Calculated properties

DFT-HSE06 predicts that Ca3Mn2O7 (I4/mmm) (remark: not the ground state; doubtful: it includes the strain energy of another functional's geometry) has a formation energy of -2.40 eV/atom.
MACE-MPA-0 (machine-learned potential) predicts that Cr₇Si (I4/mmm) has a formation energy of -0.09 eV/atom.
DFT-PBEsol gives HgZn₂CdTe₄ (I-4) a formation energy of -0.33 eV/atom.
DFT-r2SCAN predicts that AgCuCo₄ (P4/mmm) has a formation energy of 0.20 eV/atom.
DFT-r2SCAN gives TiGeO₄ (I-4m2) a formation energy of -2.52 eV/atom.
DFT-PBEsol gives Zn₄KAs₃ (P4/mmm) a formation energy of -0.22 eV/atom.
DFT-PBEsol predicts that AgCo₃Ca₂ (R-3m) has a formation energy of 0.09 eV/atom.
DFT-r2SCAN gives Ni₂PtMn (P4/mmm) a formation energy of -0.37 eV/atom.
PET-MAD-S 1.6+D3(BJ) (machine-learned potential) gives SnHg₂SiP₄ (Aem2) a formation energy of -0.04 eV/atom.
DFT-PBEsol predicts that PtLa₂O₄ (I4/mmm) has a formation energy of -2.29 eV/atom.
SCAN gives RbGeBi (P6₃mc) a formation energy of -0.21 eV/atom.
r2SCAN+D4 predicts that C4H6N2S3 (P21/c) (remark: doubtful: it includes the strain energy of another functional's geometry) has a formation energy of -0.03 eV/atom.
MACE-MPA-0 (machine-learned potential) gives Ti2TaOs (P4/mmm) a formation energy of -0.34 eV/atom.
DFT-r2SCAN predicts that ZnSn₂Mg₃O₆ (P4mm) (remark: doubtful: it includes the strain energy of another functional's geometry) has a formation energy of -1.94 eV/atom.
DFT-r2SCAN predicts that ZnRh₂Ba₂ (C2/c) has a formation energy of -0.31 eV/atom.
DFT-PBEsol gives AgZnSbO4 (I-4) a formation energy of -0.95 eV/atom.
DFT-r2SCAN gives Cu₂Ta (Fmmm) a formation energy of 0.12 eV/atom.
BEEF-vdW gives Mg₂CdHf (P4/mmm) a formation energy of 0.07 eV/atom.
MACE-MPA-0 (machine-learned potential) predicts that Co4PdNi (Amm2) has a formation energy of 0.05 eV/atom.
r2SCAN-L gives PdCoTi₆ (I4/mmm) (remark: doubtful: it includes the strain energy of another functional's geometry) a formation energy of -0.20 eV/atom.
DFT-PBEsol gives Hg₃Zr₂Hf (I4/mmm) a formation energy of -0.22 eV/atom.
DFT-HSE06 gives PdNiTl₂Cs₂Se₄ (Pmm2) a formation energy of -0.71 eV/atom.
DFT-PBEsol predicts that B2 plutonium monoselenide has a formation energy of -1.47 eV/atom.
RPA@r2SCAN gives AlYI (P-3m1) a formation energy of -1.12 eV/atom.
DFT-PBEsol gives InTlAg₂S₄ (I-4) a formation energy of -0.29 eV/atom.
DFT-PBEsol predicts that Ni2Pd2Sn3 (Amm2) has a formation energy of -0.24 eV/atom.
DFT-r2SCAN gives MgZrPdHg (F-43m) a formation energy of -0.48 eV/atom.
revTPSS predicts that Ru₇Ta (Fm-3m) (remark: doubtful: it includes the strain energy of another functional's geometry) has a formation energy of -0.02 eV/atom.
DFT-PBEsol predicts that Sn₂Ge₂Si₃ (R3m) has a formation energy of 0.10 eV/atom.
DFT-r2SCAN gives GaTi₄C₂Se (P-6m2) a formation energy of -1.05 eV/atom.
r2SCAN+rVV10 predicts that Hf₂ZnSnO₆ (R3) has a formation energy of -2.82 eV/atom.
SevenNet-0+D3(BJ) (machine-learned potential) gives Zn₂Mg₂SSe₃ (P-42₁m) a formation energy of -1.00 eV/atom.